Simulation summary

At the DFT-r2SCAN level, ZrPd7Sn2 [I4/mmm, No. 139] shows a Zr 4d partial density of states at the Fermi level per eV per Zr atom of 0.43, a Pd 4d partial density of states at the Fermi level per eV per Pd atom of 0.14, a Sn 5s partial density of states at the Fermi level per eV per Sn atom of 0.057 and a Sn 5p partial density of states at the Fermi level per eV per Sn atom of 0.43.
According to DFT-r2SCAN, La2Ni3RuGa4 [P-4m2] has a La 5d partial density of states at the Fermi level per eV per La atom of 0.69, a La 4f partial density of states at the Fermi level per eV per La atom of 0.072, a Ni 3d partial density of states at the Fermi level per eV per Ni atom of 0.41, a Ru 4d partial density of states at the Fermi level per eV per Ru atom of 0.44, a Ga 4s partial density of states at the Fermi level per eV per Ga atom of 0.036 and a Ga 4p partial density of states at the Fermi level per eV per Ga atom of 0.44.
At the DFT-r2SCAN level, La2Ni2Cu [P4/mbm, No. 127] shows a La 5d partial density of states at the Fermi level per eV per La atom of 0.99, a La 4f partial density of states at the Fermi level per eV per La atom of 0.089, a Ni 3d partial density of states at the Fermi level per eV per Ni atom of 0.40 and a Cu 3d partial density of states at the Fermi level per eV per Cu atom of 0.11.
At the DFT-r2SCAN level, La2Ag3AuGa4 [P-4m2, No. 115] shows a La 5d partial density of states at the Fermi level per eV per La atom of 1.14, a La 4f partial density of states at the Fermi level per eV per La atom of 0.11, an Ag 4d partial density of states at the Fermi level per eV per Ag atom of 0.097, an Au 5d partial density of states at the Fermi level per eV per Au atom of 0.15, a Ga 4s partial density of states at the Fermi level per eV per Ga atom of 0.047 and a Ga 4p partial density of states at the Fermi level per eV per Ga atom of 0.60.
At the DFT-r2SCAN level, Ca2CuSi [Amm2, No. 38] shows a Ca 3d partial density of states at the Fermi level per eV per Ca atom of 0.48, a Cu 3d partial density of states at the Fermi level per eV per Cu atom of 0.057 and a Si 3p partial density of states at the Fermi level per eV per Si atom of 0.27.
According to DFT-r2SCAN, BaLaMg4Pt2 [Amm2, No. 38] has a Ba 5d partial density of states at the Fermi level per eV per Ba atom of 0.85, a La 5d partial density of states at the Fermi level per eV per La atom of 1.18, a La 4f partial density of states at the Fermi level per eV per La atom of 0.15 and a Pt 5d partial density of states at the Fermi level per eV per Pt atom of 0.15.
At the DFT-r2SCAN level, Mg3Au2Bi [P4/mmm, No. 123] shows an Au 5d partial density of states at the Fermi level per eV per Au atom of 0.040, a Bi 6s partial density of states at the Fermi level per eV per Bi atom of 0.033 and a Bi 6p partial density of states at the Fermi level per eV per Bi atom of 0.47.
At the DFT-r2SCAN level, ZrPdCu [I4mm] shows a Zr 4d partial density of states at the Fermi level per eV per Zr atom of 0.76, a Pd 4d partial density of states at the Fermi level per eV per Pd atom of 0.14 and a Cu 3d partial density of states at the Fermi level per eV per Cu atom of 0.054.
According to DFT-r2SCAN, Hf4MnCuP2 [Pm] has a Hf 5d partial density of states at the Fermi level per eV per Hf atom of 0.52, a Mn 3d partial density of states at the Fermi level per eV per Mn atom of 0.48, a Cu 3d partial density of states at the Fermi level per eV per Cu atom of 0.096 and a P 3p partial density of states at the Fermi level per eV per P atom of 0.065.
At the DFT-r2SCAN level, Mg3Ga11 [Immm, No. 71] shows a Ga 4s partial density of states at the Fermi level per eV per Ga atom of 0.10 and a Ga 4p partial density of states at the Fermi level per eV per Ga atom of 0.26.
At the r2SCAN+rVV10 level, La4SnTe2S [Imma, No. 74] shows a S 3p partial density of states at the Fermi level per eV per S atom of 0.036.
According to DFT-r2SCAN, Sc2CuGa3 [Fmmm, No. 69] has a Sc 3d partial density of states at the Fermi level per eV per Sc atom of 1.17, a Cu 3d partial density of states at the Fermi level per eV per Cu atom of 0.18, a Ga 4s partial density of states at the Fermi level per eV per Ga atom of 0.018 and a Ga 4p partial density of states at the Fermi level per eV per Ga atom of 0.28.
According to DFT-r2SCAN, ScCu2AgGa2 [P-3m1, No. 164] has a Sc 3d partial density of states at the Fermi level per eV per Sc atom of 1.07, a Cu 3d partial density of states at the Fermi level per eV per Cu atom of 0.14, an Ag 4d partial density of states at the Fermi level per eV per Ag atom of 0.087, a Ga 4s partial density of states at the Fermi level per eV per Ga atom of 0.034 and a Ga 4p partial density of states at the Fermi level per eV per Ga atom of 0.46.
At the DFT-r2SCAN level, La2NiScSe5 [Cmc2_1, No. 36] shows a La 5d partial density of states at the Fermi level per eV per La atom of 0.063, a La 4f partial density of states at the Fermi level per eV per La atom of 0.014, a Ni 3d partial density of states at the Fermi level per eV per Ni atom of 0.36, a Sc 3d partial density of states at the Fermi level per eV per Sc atom of 0.15 and a Se 4p partial density of states at the Fermi level per eV per Se atom of 0.046.
At the DFT-r2SCAN level, MgZr6O12 [R-3, No. 148] shows a Zr 4d partial density of states at the Fermi level per eV per Zr atom of 0.52 and an O 2p partial density of states at the Fermi level per eV per O atom of 0.038.
According to DFT-r2SCAN, Ca8MgCu2 [C2/m, No. 12] has a Ca 3d partial density of states at the Fermi level per eV per Ca atom of 0.61 and a Cu 3d partial density of states at the Fermi level per eV per Cu atom of 0.042.
At the DFT-r2SCAN level, Ba4Ag2N [I4/mmm] shows a Ba 5d partial density of states at the Fermi level per eV per Ba atom of 0.56, an Ag 4d partial density of states at the Fermi level per eV per Ag atom of 0.016 and a N 2p partial density of states at the Fermi level per eV per N atom of 0.074.
At the DFT-r2SCAN level, Ca3Bi2O7 [Cmc21] shows a Ca 3d partial density of states at the Fermi level per eV per Ca atom of 0.022, a Bi 6s partial density of states at the Fermi level per eV per Bi atom of 0.32, a Bi 6p partial density of states at the Fermi level per eV per Bi atom of 0.047 and an O 2p partial density of states at the Fermi level per eV per O atom of 0.22.
At the DFT-r2SCAN level, Ba2Pd4SbAs3 [P-4m2, No. 115] shows a Ba 5d partial density of states at the Fermi level per eV per Ba atom of 0.42, a Pd 4d partial density of states at the Fermi level per eV per Pd atom of 0.41, a Sb 5s partial density of states at the Fermi level per eV per Sb atom of 0.061, a Sb 5p partial density of states at the Fermi level per eV per Sb atom of 0.43, an As 4s partial density of states at the Fermi level per eV per As atom of 0.041 and an As 4p partial density of states at the Fermi level per eV per As atom of 0.65.
According to DFT-r2SCAN, TlCoPaS3 [Cmcm, No. 63] has a Tl 6s partial density of states at the Fermi level per eV per Tl atom of 0.002, a Tl 6p partial density of states at the Fermi level per eV per Tl atom of 0.039, a Co 3d partial density of states at the Fermi level per eV per Co atom of 0.62, a Pa 6d partial density of states at the Fermi level per eV per Pa atom of 0.17, a Pa 5f partial density of states at the Fermi level per eV per Pa atom of 0.40 and a S 3p partial density of states at the Fermi level per eV per S atom of 0.051.
At the DFT-r2SCAN level, CaNi4Ga8 [I4/mmm] shows a Ca 3d partial density of states at the Fermi level per eV per Ca atom of 0.31, a Ni 3d partial density of states at the Fermi level per eV per Ni atom of 0.44, a Ga 4s partial density of states at the Fermi level per eV per Ga atom of 0.043 and a Ga 4p partial density of states at the Fermi level per eV per Ga atom of 0.18.
According to DFT-r2SCAN, Ni5Pd4 [I4/mmm, No. 139] has a Ni 3d partial density of states at the Fermi level per eV per Ni atom of 1.45 and a Pd 4d partial density of states at the Fermi level per eV per Pd atom of 0.52.
At the r2SCAN+U level, K3CaCe2O6 [C2/m, No. 12] shows a Ca 3d partial density of states at the Fermi level per eV per Ca atom of 0.013, a Ce 5d partial density of states at the Fermi level per eV per Ce atom of 0.008, a Ce 4f partial density of states at the Fermi level per eV per Ce atom of 3.91 and an O 2p partial density of states at the Fermi level per eV per O atom of 0.006.
At the DFT-r2SCAN level, Pa2AmO6 [P-3m1, No. 164] shows a Pa 6d partial density of states at the Fermi level per eV per Pa atom of 0.049, a Pa 5f partial density of states at the Fermi level per eV per Pa atom of 1.24, an Am 6d partial density of states at the Fermi level per eV per Am atom of 0.029, an Am 5f partial density of states at the Fermi level per eV per Am atom of 1.58 and an O 2p partial density of states at the Fermi level per eV per O atom of 0.033.
At the r2SCAN+rVV10 level, Rb3Sc2HfTe6 [C2/m] shows a Sc 3d partial density of states at the Fermi level per eV per Sc atom of 1.25, a Hf 5d partial density of states at the Fermi level per eV per Hf atom of 1.81, a Te 5s partial density of states at the Fermi level per eV per Te atom of 0.005 and a Te 5p partial density of states at the Fermi level per eV per Te atom of 0.069.
At the r2SCAN+rVV10 level, Y6Ge2SiTe3 [C2/m] shows an Y 4d partial density of states at the Fermi level per eV per Y atom of 0.13, a Ge 4s partial density of states at the Fermi level per eV per Ge atom of 0.00, a Ge 4p partial density of states at the Fermi level per eV per Ge atom of 0.12, a Si 3p partial density of states at the Fermi level per eV per Si atom of 0.11, a Te 5s partial density of states at the Fermi level per eV per Te atom of 0.001 and a Te 5p partial density of states at the Fermi level per eV per Te atom of 0.054.
At the DFT-r2SCAN level, Ni5Pd [Pmmn, No. 59] shows a Ni 3d partial density of states at the Fermi level per eV per Ni atom of 1.25 and a Pd 4d partial density of states at the Fermi level per eV per Pd atom of 0.49.
At the DFT-r2SCAN level, BaNi4Sb2 [R-3m, No. 166] shows a Ba 5d partial density of states at the Fermi level per eV per Ba atom of 0.24, a Ni 3d partial density of states at the Fermi level per eV per Ni atom of 0.63, a Sb 5s partial density of states at the Fermi level per eV per Sb atom of 0.019 and a Sb 5p partial density of states at the Fermi level per eV per Sb atom of 0.26.
At the DFT-r2SCAN level, HfCrAl6 [P4/mmm, No. 123] shows a Hf 5d partial density of states at the Fermi level per eV per Hf atom of 0.48, a Cr 3d partial density of states at the Fermi level per eV per Cr atom of 0.39 and an Al 3p partial density of states at the Fermi level per eV per Al atom of 0.12.
At the DFT-r2SCAN level, Ba8NiAu2 [C2/m, No. 12] shows a Ba 5d partial density of states at the Fermi level per eV per Ba atom of 0.92, a Ni 3d partial density of states at the Fermi level per eV per Ni atom of 0.12 and an Au 5d partial density of states at the Fermi level per eV per Au atom of 0.033.
At the DFT-r2SCAN level, Ba5In3 [P4/ncc, No. 130] shows a Ba 5d partial density of states at the Fermi level per eV per Ba atom of 0.65, an In 5s partial density of states at the Fermi level per eV per In atom of 0.012 and an In 5p partial density of states at the Fermi level per eV per In atom of 1.00.
At the r2SCAN+U+rVV10 level, RbV4Cl11 [Pmma, No. 51] shows a V 3d partial density of states at the Fermi level per eV per V atom of 0.56 and a Cl 3p partial density of states at the Fermi level per eV per Cl atom of 0.039.